{"compound": "O vacancy near the interface of SiO2 on Si0.5Ge0.5(001) at the in-plane lattice constant of Si", "system": "2-coordinated site (all Si) in amorphous SiO2, 0.7 Å away from interface 2", "method": "HISS", "remark": "one site in one model; the same calculation in HSE06 missed its lab check", "effective Hubbard correlation energy U of the defect at charge +1 [eV]": -1.39}
{"compound": "amorphous phase of In-Ga-Zn-O with 2:2:1 cation stoichiometry", "system": "O atom (bonded to 2 Ga and 1 Zn; 3.62 Å from the defect) at interstitial H (charge -1; as H on metal; nearest metals In at 1.7 Å, Ga at 2.5 Å, Ga at 2.6 Å, Ga at 3.3 Å and Ga at 3.3 Å)", "method": "DFT-r2SCAN", "remark": "such values missed their lab check; a learned potential made the glass; the structure isn't a minimum in HSE06; usually not the lowest form at this charge", "NQCC C_Q for ¹⁷O [MHz]": 5.54, "quadrupolar asymmetry": 0.25}
{"compound": "reaction of the HF2⁻ anion with Hf(OH)3–OHf(OH)3 (model compound for HfO2) that cleaves the Hf–O linkage in water", "system": "1 further explicit water, etchant at 1 mol/L, a path on which the metal first binds the new group", "method": "LC-ωPBE-D3(BJ)/SMD//B3LYP-D4", "remark": "this method missed its lab check; includes the metal's uptake of water; the metal may hold too few waters; with so few waters the separated reactants lie too high, so the etchant seems too reactive; forms with a further bridge, which can be much lower, were left out", "ΔG‡ of TS4 (Hf–O bond scission) measured from the separated reactants at 25 °C [kJ mol⁻¹]": -74.0, "product-complex free energy at 25 °C, referenced to the free reactants [kJ mol⁻¹]": -86.2}
{"compound": "ZrF4(100) in the β phase", "system": "reaction ZrI2* + 2 F* → Zr vacancy + ZrF2I2(g) at a top Zr atom (originally bonded to 6 F), 1.54 nm² surface cell", "method": "RPBE//r2SCAN+rVV10", "remark": "not checked against measurements", "desorption energy (E_des) of the etch product [eV]": -0.25}
{"compound": "hydroxyl-terminated α-Al2O3(0001) (15.3 μ-OH/nm²)", "system": "band of the Al-O stretch of OH bonded to two Al and Hf (mixed with the skeletal bend at Al bonded to six O; the higher in wavenumber of 2 such; one mode per cell) at the reacting site after the step O-H* + O-HfCl3* → (O)2HfCl2* + HCl (earlier: HfCl4 binds at O-H and loses Cl as HCl), cell area 1.4 nm²", "method": "DFT-PBEsol", "remark": "the product may have lower forms", "mean bond distance of the stretching bonds [Å]": 1.822}
{"compound": "*SiF3N(CH3)2 → *SiF2N(CH3)2 + *F on NiSi2(111) (Si-terminated)", "method": "rev-vdW-DF2", "remark": "DFT didn't follow the whole path", "d(Si–F) at the transition state for the bond being cleaved [Å]": 1.62, "imaginary frequency of the transition state (magnitude, rigid slab) [cm⁻¹]": 100, "net Bader charge on the adsorbate in the activated complex [e]": -0.35, "ΔZPE‡ (forward) [eV]": 0.00}
{"compound": "amorphous phase of In-Ga-Zn-O with 3:1:2 cation stoichiometry", "system": "O atom (bonded to 3 In at 2.05 to 2.13 Å), quenched sample no. 7, free of defects", "method": "r2SCAN with semicore states", "remark": "such values missed their lab check; a learned potential made the glass", "NQCC C_Q for ¹⁷O [MHz]": 3.66}
{"compound": "CH2OH adsorbed on Mo(110) precovered with 1.7 PhEt per nm²", "system": "1.75 nm² cell, PhEt: ethylbenzene", "method": "r2SCAN+rVV10//rev-vdW-DF2", "remark": "the same calculation in rev-vdW-DF2 missed its lab check on clean surfaces; the search may have missed a lower arrangement of the layer", "formation energy E_f with respect to gaseous CH4, H2O and H2 [eV]": 0.62}
{"compound": "H interstitial at SiO2/polar GaN interfaces", "system": "interface 2: SiO2 on the (000-1) N-terminated face of GaN, site 2.2 Å into the GaN, bonded to 1 N at q = +1, to 3 Ga at q = -1", "method": "DFT-HSE06", "remark": "one site in one model; this method missed its lab check", "effective Hubbard correlation energy U of the defect at charge 0 [eV]": -2.73}
{"compound": "amorphous-phase Ga2O3", "system": "O atom (bonded to 3 Ga; 3.52 Å from the defect) at an O vacancy (charge +2; the missing O was bonded to 3 Ga; nearest metals Ga at 2.1 Å, Ga at 2.4 Å, Ga at 3.0 Å, Ga at 3.2 Å and Ga at 3.5 Å)", "method": "DFT-r2SCAN", "remark": "such values missed their lab check; a learned potential made the glass; the structure isn't a minimum in HSE06; includes a lasting rearrangement of the glass", "NQCC C_Q for ¹⁷O [MHz]": 6.04, "quadrupolar asymmetry": 0.09}
{"compound": "Si(001)-2×1 with adsorbed H on all spectator sites", "system": "band of the Si-H stretch of SiH2 bonded to C and Cl (2 modes per cell) at the reacting site after the step SiH2Cl2(g) → SiH2Cl* + Cl* (at the two atoms of one dimer (bare Si and bare C)), cell area 2.4 nm²", "method": "DFT-PBEsol", "remark": "not checked against measurements; the product may have lower forms", "infrared band strength per cell for out-of-plane polarisation [km/mol]": 5.0}
{"compound": "ZnInGaO4 (indium gallium zinc oxide)", "space_group": "#160", "system": "Pt incorporated on the Zn sublattice, orientationally averaged, ordered configuration, +2 charge state with 2 unpaired electrons, without scattering by free carriers", "method": "HSE06 (partly with r2SCAN force constants) + T-matrix and Boltzmann transport", "remark": "the same calculation in r2SCAN missed its lab check on dopants that give free carriers; the defect's scattering is probably a little low; leaves out scattering by the defect's spin or reorientation; the real, disordered material conducts heat much less well", "defect concentration for a 10% reduction in lattice thermal conductivity at 300 K [cm⁻³]": 9.2e+18, "defect concentration for a 50% reduction in lattice thermal conductivity at 300 K [cm⁻³]": 2e+20}
{"compound": "wurtzite GaN with 33.3% Sc on the cation sublattice", "system": "σ = 0, monodomain, single SQS configuration, Ga32Sc16N48", "method": "DFT-PBEsol", "remark": "the same calculation in r2SCAN+rVV10 missed its lab check", "d33 [pm/V]": 13.4, "d31 [pm/V]": -5.3, "d15 [pm/V]": -3.5, "thin-film piezoelectric coefficient d33,f along c, substrate-clamped [pm/V]": 7.69}
{"compound": "amorphous In-Zn oxide (In:Zn = 1:5)", "system": "Zn atom (neighbours O at 1.92, 1.96, 2.05 and 2.11 Å; H at 2.23 Å; nearest metal Zn at 2.97 Å; 2.23 Å from the defect) at interstitial H (charge 0; as H on metal; nearest metals Zn at 1.7 Å, Zn at 2.2 Å, Zn at 2.6 Å, In at 2.6 Å and Zn at 2.6 Å)", "method": "DFT-r2SCAN", "remark": "a learned potential made the glass; the isotropic part lacks core polarization; this form is never the stable one in HSE06", "isotropic ⁶⁷Zn hyperfine coupling constant [MHz]": -19.2, "principal value of A(⁶⁷Zn) with the smallest magnitude [MHz]": -18.1, "intermediate-magnitude principal value of the ⁶⁷Zn hyperfine tensor [MHz]": -18.2, "principal ⁶⁷Zn hyperfine coupling constant of largest magnitude [MHz]": -21.2}
{"compound": "freestanding (110)-oriented monoclinic ZrO2 (P21/c) thin film with a thickness of 8 cation layers", "system": "surface oxygen replaced by fluorine (2 F per O), 3 O exchanged per side per 39 Å²", "method": "r2SCAN+rVV10", "remark": "not checked against measurements", "specific surface energy (mean of both faces, relative to the crystal and free HF and H2O at 0 K) [J/m²]": -0.77, "relative energy (references: monoclinic P21/c bulk, free HF and free H2O, 0 K) [meV per cation]": -232.6, "substitution energy per O replaced with 2 F, relative to the clean slab, with HF as reactant and H2O as by-product (negative if exothermic) [eV]": -1.993, "abs. face-to-face vacuum-level offset [eV]": 0.00, "change in ionization potential relative to the bare film (from the bulk VBM, averaged over both surfaces) [eV]": 3.64}
{"compound": "bare TiN(100) slab", "system": "reaction [C5H4N]* + Mo(NtBu)2(NMe2)2 → NMe2* + [C5H4N]Mo(NtBu)2(NMe2)* (Mo(NtBu)2(NMe2)2 = bis(tert-butylimido)bis(dimethylamido)molybdenum) at a full inhibitor layer of pyridine (bound by pyridine → C5H4N* + ½ H2; 4.5 per nm²), 1.78 nm² supercell", "method": "r2SCAN+rVV10", "remark": "not checked against measurements; from a constrained structure, not a true saddle", "ΔETS (vs. separated reactants) [eV]": 4.47, "activation barrier from the adsorbed state [eV]": 5.18}
{"compound": "the reaction Cu(C2H4)* → Cu* + C2H4* on Cu(111)", "method": "RPBE//rev-vdW-DF2", "remark": "the top lies below the separated reactants or products", "activation barrier relative to the adsorbed reactant [eV]": 0.84}
{"compound": "isolated Cr⁰–Se⁰ atom pair", "system": "lowest-energy state found, separate α and β spatial orbitals", "method": "scalar-relativistic PBE0", "remark": "unlike r2SCAN's", "difference between the numbers of majority- and minority-spin electrons at 0.7 Å": 0.00, "difference between the numbers of majority- and minority-spin electrons at 1.5 Å": 2}
{"compound": "amorphous phase of In-Ga-Zn-O with 10:1:1 cation stoichiometry", "system": "O atom (bonded to 3 In; to 4 In without the defect; 3.17 Å from the defect) at an O vacancy (charge 0; the missing O was bonded to 3 In; nearest metals In at 1.8 Å, In at 2.3 Å, In at 2.3 Å, In at 3.1 Å and In at 3.6 Å)", "method": "DFT-r2SCAN", "remark": "not checked against measurements; a learned potential made the glass; it may ionize in a larger cell; with the core hole its sign may differ", "initial-state O 1s core-level binding energy shift relative to the O average in the defect-free film [eV]": -0.34, "defect-induced initial-state shift in the O 1s binding energy of the same atom [eV]": -0.08}
{"compound": "Mg-Zr co-doped wurtzite GaN with 8.33% Mg and 8.33% Zr on the cation sites", "system": "(0001) film, in-plane biaxial strain +2%, a single quasi-random Ga40Mg4Zr4N48 configuration", "method": "r2SCAN+rVV10", "mean BEC of N perpendicular to c [e]": -2.72, "mean Z*∥(N), parallel to c [e]": -2.88}
{"compound": "amorphous-phase In2O3", "system": "O atom (neighbours In at 2.08 Å (which has 5 O), In at 2.09 Å (6 O), In at 2.21 Å (5 O); 3.62 Å from the defect) at an O vacancy holding one H (charge +1; as H on metal; the missing O was bonded to 3 In; nearest metals In at 2.1 Å, In at 2.3 Å, In at 3.1 Å, In at 3.7 Å and In at 3.9 Å)", "method": "HSE06 on r2SCAN geometries", "remark": "such values missed their lab check; a learned potential made the glass; includes a lasting rearrangement of the glass", "NQCC C_Q for ¹⁷O [MHz]": 4.86, "quadrupolar asymmetry": 0.34}
{"compound": "perovskite SrTiO3 supercell of 8 formula units with 1 Ti replaced by Sc and 1 H added interstitially", "system": "lowest-energy configuration found, zero stress, space group P1, pseudocubic axes with a ≤ b ≤ c", "method": "r2SCAN+rVV10", "remark": "not checked against measurements; omits the quantum motion that keeps real SrTiO3 non-polar; includes local shifts around the defects", "mean polar off-centring of titanium along the a axis [Å]": 0.025, "average b-axis polar displacement of titanium atoms [Å]": 0.020, "mean Ti polar displacement along the c axis [Å]": 0.084}
{"compound": "CuAl", "space_group": "#12", "system": "chemical (antisite) disorder, S_LRO = 0.90, versus 1 for the ordered crystal and 0 for random site occupancy", "method": "DFT-PBEsol", "atomic RMSD from ideal lattice sites [Å]": 0.08, "largest principal strain against the perfect crystal at equal volume (in any cell, uncertain by up to 2 points) [%]": 0.7}
{"compound": "gas-phase dissociative ionization e⁻ + AcOEt → OEt + CH3CO⁺ + 2 e⁻", "system": "parent molecule: ethyl acetate", "method": "r2SCAN-D4//ωB97X-D3(BJ)", "remark": "a structure keeps a stray imaginary mode", "thermodynamic threshold (T = 0 K) [eV]": 11.04}